Simulation summary

Calculations on Mg<sub>5</sub>YAg<sub>6</sub> [No. 10] with PET-OMAD-S (machine-learned potential) yield a K<sub>0</sub> of 66 GPa.